First-principles data

formula & space group & system & functional & remark & result \\
\hline
monoclinic ZrO2 & P21/c & Ge on Zr's site next to Si on Zr's site, charge -1, spin 1/2, about C1 symmetry, nucleus: Zr with 7 O at 2.05 to 2.27 Å, 3.64 Å from the atom with the most spin & HSE06 & this charge is never the stable one; the isotropic part lacks core polarization & axial ⁹¹Zr hyperfine coupling b (A∥ = a + 2b) -1.17 MHz \\
reaction Al(CH3CH(CH2)CH3)2(Cp)* → Al(CH3CH(CH2)CH3)(Cp)* + CH3CH(CH2)CH3* on Al/Cu-terminated θ-CuAl2(101) & - & - & harmonic transition-state theory on rev-vdW-DF2 & this method missed its lab check on barriers & log10 of the forward rate constant in s⁻¹ (200 °C) 8.0; log10 of the forward rate constant in s⁻¹ (300 °C) 8.8; log10 of the forward rate constant in s⁻¹ (400 °C) 9.3; log10 of the backward rate constant in s⁻¹ (300 °C, per site at unit coverages) 6.8; log10 of the reaction probability per collision from the gas (300 °C) 0.0 \\
NiSi2 & Fm-3m & Nb migration by the interstitial mechanism & optB86b-vdW on r2SCAN geometries & not checked against measurements; a lower path may be missing & migration barrier (in all three dimensions) 5.00 eV; solution energy at the highest saddle (against bulk Nb) 4.98 eV \\
hydrogen interstitial near the heterointerface of an amorphous Y$_2$O$_3$ film on amorphous SiO$_2$ & - & 5.6 Å into amorphous Y$_2$O$_3$ from interface 2, bonded to 1 O + 1 Y at charge +1 and to 4 Y at charge -2 & r2SCAN & one site in one model; a metastable level in HSE06; the H stays a proton, with its electrons on the stack's own atoms; its depth differs with its charge; the same calculation in HSE06 missed its lab check & transition level above valence band of amorphous Y2O3 (0/-1) 1.01 eV \\
second activated complex formed when an aqueous HF$_2$⁻ ion cleaves the silicon–germanium bond of the SiGe model compound Si(OH)F$_2$-GeH$_3$ & - & 3 further explicit waters, etchant at 1 mol/L, associative path; at this point: Si-F forms and 4 H transfers & B3LYP-D4/C-PCM & - & Si-Ge distance (bond to the leaving group) 2.440 Å; magnitude of the imaginary frequency 201 cm-1; Si-F distance (forming bond) 2.189 Å; angle between the forming bond and the bond to the leaving group 87 degrees \\
wurtzite AlN & P63mc & Ca on Al's site next to Si on Al's site, charge +1, spin 1/2, about C1 symmetry, nucleus: Ca with 5 N at 2.17 to 2.88 Å, part of the defect, 2.22 Å from the atom with the most spin & PBEsol on HSE06 geometries & - & quadrupole coupling eQVzz/h of ⁴³Ca -2.90 MHz; net spin on the atom (in its Voronoi cell) 0.047 electrons \\
the reaction C2H4* → CH2CH* + H* on Al/Ru-terminated RuAl(110) & - & - & rev-vdW-DF2 & this method missed its lab check & activation barrier from the adsorbed reactant 0.25 eV; energy of the transition state relative to the gas-phase reactant -1.12 eV \\
polar o-HfO$_2$ with 6.25% of the cations replaced by Sn & - & coherent with the (001) plane of the polar phase at +2% biaxial strain, in its own most stable orientation, one SQS supercell (Hf$_{30}$Sn$_2$O$_{64}$) & LDA & not checked against measurements & energy relative to the polar Pca21 film -12.5 meV per formula unit \\
HfZrO$_4$ & Pc, no. 7 & V$_{O}$–Si$_{Hf}$ center, O site, 2 Hf + 1 Zr neighbours at a mean 2.11 Å, net moment 0 μB at charge +2 and 1 μB at charge +1 & r2SCAN & one charge is never the lowest (negative U); such values missed their lab check & relaxation energy (charge +2, from the geometry of charge +1) 1.17 eV; Huang Rhys factor (charge +2, from the geometry of charge +1) 39; effective phonon energy (charge +2, along the +2/+1 configuration coordinate) 25 meV; effective phonon energy (charge +1, along the +2/+1 configuration coordinate) 25 meV \\
near-surface Cl out-diffusion in C54-TiSi$_2$(111) (Si-terminated) & - & axes a < b < c, 1.5 Cl atoms/nm², from its most stable site 2.15 to 4.3 Å deep to that on the surface & rev-vdW-DF2 & not checked against measurements; the clean surface is partly reconstructed; metastable, as a structure with a displaced host atom lies over 1 eV lower; the saddle leads to a state with a displaced host atom; not the effective barrier, as the route passes a lower minimum that would trap the atom & energy of the saddle point relative to the starting site (without zero-point energy) 0.07 eV \\
subsurface interstitial N under the stepped Mo(321) surface & - & the most weakly bound atom of an adsorbed layer of 10.8 N atoms/nm² (6 per cell), with the others left on the surface, most stable site up to 2.15 Å deep & r2SCAN+rVV10 on rescaled rev-vdW-DF2 geometries & the same calculation in rev-vdW-DF2 missed its lab check on pure metals; metastable, as a structure with another adatom moved lies lower & energy relative to N on the surface 0.71 eV \\
bare Co(0001) & - & ordered monolayer of the carboxylic acid C19H38O2 (R-COOH → RCOO* + ½ H2, R = octadecyl), 3.81 molecules per nm², 1 per cell & optB88-vdW on rev-vdW-DF2 geometries & this kind of calculation missed its lab check; such changes were mostly too negative; noisy by about 0.05 eV & change in work function on coating -1.36 eV \\
the gas-phase abstraction Hf(N(CH3)2)3Cp + CH3 → Hf(CH3NCH2)(N(CH3)2)2Cp + CH4 & - & - & ωB97M-V//ωB97X-D3(BJ) & - & Eckart tunneling factor at the highest transition state (100 °C) 3.2; Eckart tunneling factor at the highest transition state (200 °C) 2; Eckart tunneling factor at the highest transition state (300 °C) 1.6; Eckart tunneling factor at the highest transition state (400 °C) 1.4 \\
post-reaction complex of the ligand exchange TiHCl$_3$ + SiH$_4$ → TiH$_2$Cl$_2$ + SiH$_3$Cl in the gas phase & - & calculated as a singlet & ωB97X-D3(BJ) & - & entropy at 298 K and 1 bar relative to the separated reactants -123.1 J/(mol K); total Hirshfeld charge on the first reactant's atoms -0.11 e \\
Ni atom inserted into amorphous As$_2$Se$_3$ & - & charge state 0, averaged over cells & r2SCAN & not checked against measurements; a learned potential made the glass; the guest binds to a flaw of the glass in some cells & barrier to migrate 10 Å from its lowest site 1.34 eV \\
polar orthorhombic HfO$_2$ & Pca2$_1$, no. 29 & Sc$_{Hf}$ defect, total spin moment of 2 μB in the +1 charge state and 1 μB in the 0 charge state & HISS & the same atoms are lower as another defect & mass-weighted displacement ΔQ between the charge states (+1/0) 3.44 amu^½ Å; largest displacement of an atom between the charge states (+1/0) 0.18 Å \\
bare w-ZnO(10$\bar{1}$0) & - & C atom (bonded to 3 H and O) of intact adsorbed MeOH, coverage = 0.75/nm2 & r2SCAN ΔSCF on r2SCAN+rVV10 geometries & not checked against measurements & core-level C 1s binding-energy shift (relative to C bonded to 3 H and O in gaseous MeOH) -0.69 eV; initial-state part of the C 1s shift (relative to C bonded to 3 H and O in gaseous MeOH) 0.85 eV; final-state (screening) part of the C 1s shift (relative to C bonded to 3 H and O in gaseous MeOH) -1.54 eV \\
HfO$_2$ (polar orthorhombic Pca2₁) doped with Ca on 6.25% of the cation sublattice and charge-balanced by vacancies on 3.12% of O sites & - & coherent with the (111) plane of the polar phase at +2% biaxial strain, in its own most stable orientation, one SQS supercell (Hf$_{30}$Ca$_2$O$_{62}$) & r2SCAN+rVV10 & not checked against measurements & energy relative to the polar Pca21 film 0.0 meV per formula unit \\
CH$_3$OH(ads) → CH$_2$OH(ads) + H(ads) on Ir(111) at a CO precoverage of 3.9 nm⁻² & - & lateral cell area: 1.03 nm² & optB88-vdW//rev-vdW-DF2 & the same calculation in rev-vdW-DF2 missed its lab check on clean surfaces' barriers & activation barrier from the adsorbed reactant 0.98 eV; reverse activation barrier from the separately adsorbed products 0.94 eV; energy of the transition state less that on the clean surface, both relative to the gas 0.27 eV \\
near-interface O vacancy in HfO$_2$/GaN(0001) & - & HfO$_2$/GaN interface #2 (N-polar, (000$\bar{1}$)), 3.5 Å on the amorphous HfO$_2$ side, bonded to 4 Hf & HSE06 & one site in one model & net spin moment (charge state 0) 0.00 μB; shortest distance across the vacancy, Hf-Hf (charge state 0) 3.03 Å \\
water attack on cluster-modeled Ta$_2$O$_5$ (TaO(OH)$_2$-OTaO(OH)$_2$) with Ta-O bond rupture in aqueous solution & - & 1 extra explicit H2O, pure water with no added etchant, hydrolytic mechanism & r2SCAN-D4/SMD//B3LYP-D4 & this method missed its lab check; in ωB97M-V/SMD it lies below a neighboring minimum, so is no barrier from that side; includes the metal's uptake of water; the metal may hold too few waters; forms with a further bridge, which can be much lower, were left out & Gibbs energy of the transition state relative to the separated reactants (Ta-O breaks, 25 °C) 4.1 kJ/mol \\
(2×1)-reconstructed Si(100) surface with each dimer atom capped by a single H & - & band of the symmetric Si-C stretch of CH3 bonded to Si (mixed with the bend of SiH bonded to three Si; one mode per cell) at the reacting site after the step Si-H* + SiMe3Cl → Si-SiMe3* + HCl, A$_{cell}$ = 1.2 nm² & rev-vdW-DF2 & the product may have lower forms & mean length of the stretching bonds 1.885 Å \\
conversion of adsorbed Rh(acac)(CO)$_2$ into Rh(CH$_3$C(O)CHC(CH$_2$)O)(CO)$_2$* and H* on Rh(211) pre-covered with 5.6 Al atoms nm⁻² & - & 1.78 nm² cell, acac: acetylacetonate & harmonic transition-state theory on r2SCAN+rVV10//rev-vdW-DF2 & the same calculation in rev-vdW-DF2 missed its lab check on clean surfaces' barriers; the slab's lower magnetic state isn't used; may be too fast, as any rise to the separated fragments isn't counted & log10 of the reaction probability per collision from the gas (300 °C) 0.0 \\
a-GaZnO (Ga:Zn = 2:1) & - & Ga atom (bonded to 4 O at 1.82 to 1.87 Å), pristine structure from quench run 7 & LAK on r2SCAN geometries & such values missed their lab check; a learned potential made the glass & quadrupole coupling C_Q of ⁷¹Ga -14.5 MHz \\
diffusion of the pair of substitutional Ru and a vacancy on Al sites along the Σ5 (210)[001] symmetric tilt grain boundary in L12 Al3Sc & - & - & r2SCAN & not checked against measurements & migration barrier (along [001]) 1.61 eV \\
a-InZnO (In:Zn = 1:2) & - & Zn atom (bonded to 4 O; 3.21 Å from the defect) at an O vacancy (charge +2; the missing O was bonded to 3 Zn; nearest metals Zn at 2.1 Å, Zn at 2.2 Å, Zn at 2.8 Å, Zn at 2.8 Å and Zn at 3.2 Å) & r2SCAN & such values missed their lab check; a learned potential made the glass & quadrupole coupling C_Q of ⁶⁷Zn 25.4 MHz; field-gradient asymmetry η 0.84 \\
amorphous In-Ga oxide (In:Ga = 3:1) & - & In atom (bonded to 6 O; 3.21 Å from the defect) at an O vacancy (charge +2; the missing O was bonded to 2 In and 1 Ga; nearest metals Ga at 2.1 Å, In at 2.5 Å, In at 2.7 Å, In at 3.1 Å and In at 3.2 Å) & r2SCAN & not checked against measurements; a learned potential made the glass; without the cell's charged background, about 0.2 eV higher per unit of positive charge; with the core hole its sign may differ & initial-state In 1s binding-energy shift (relative to its element's mean in the defect-free film) 0.14 eV; initial-state In 1s binding-energy shift (relative to the same atom without the defect) 0.27 eV \\
α-cristobalite SiO2(101) with 2.4 OSiMe3 and 2.4 OH per nm² & - & surface O atom (bonded to H and Si, and to Sn of the adsorbate; 3.3 Å below the adsorbate-free surface's top heavy atom) beside intact adsorbed SnCl4, coverage 0.61 per nm² & HSE06 ΔSCF on r2SCAN+rVV10 geometries & its lab check passed, but had no case like this; one of several forms of this termination & core-level O 1s binding energy (from the vacuum level of the adsorbate-free surface, calibrated to one measured line) 538.42 eV; core-level O 1s binding-energy shift (relative to the substrate's own line) 1.19 eV \\
H-decorated V_O near the interface between Al$_2$O$_3$ and GaN(0001) & - & depth 4.8 Å in a-Al$_2$O$_3$ from interface 1 with the Ga face (0001) of GaN & HSE06 & one site in one model; not checked against measurements & binding energy (positive if bound) relative to interstitial H 5.1 Å into the amorphous Al2O3 (Fermi level at the CBM of GaN) 0.05 eV \\
alpha-Al$_2$O$_3$ & - & Zn$_{Al}$ defect, total spin moment of 1 μB in the 0 charge state and 0 μB in the -1 charge state & HISS & the carrier changes its orbital on the way; from an extrapolated curve; such barriers missed their lab check, and real ones can be far lower & classical capture barrier from the configuration-coordinate curves (hole capture at charge -1) 0.01 eV \\
atomic F on Al-terminated Al$_3$Ta(110) with 8.6 F per nm² preadsorbed & - & lateral cell area: 1.4 nm² & RPBE//rev-vdW-DF2 & the same calculation in rev-vdW-DF2 missed its lab check on clean surfaces; the surface itself rearranges & adsorption energy (negative if bound) -5.12 eV; change in adsorption energy from the clean surface (positive if weaker) 0.00 eV \\
atomic H adsorbed on Si-terminated MnP-type RhSi(011) (axes b < a < c) precovered with 15.2 Si per nm² & - & 1.58 nm² cell & rev-vdW-DF2 & - & net Bader charge on the adsorbate -0.62 e; work function change on adsorption 0.01 eV; highest harmonic wavenumber of the adsorbate 2033 cm-1 \\